DFT results

Within r²SCAN+D4, hexagonal Cd5ZnO6 (P-6m2) (remark: doubtful) is found to have a DOS near E_F (about ±0.4 eV) of 0.026 states/eV per atom.
Within PBE, orthorhombic WRuIr2O8 (Pmmm) is found to have a DOS near E_F (about ±0.4 eV) of 0.473 states/eV per atom.
Within PBEsol, hexagonal Zr5SiSn3 (P6_3/mcm) (lattice parameters set to Zr5CuSn3 values) is found to have a DOS near E_F (about ±0.4 eV) of 0.586 states/eV per atom.
orthorhombic CdTe5 (Pmna) was studied in PBE+D4, where its DOS near E_F (about ±0.4 eV) equals 0.462 states/eV per atom.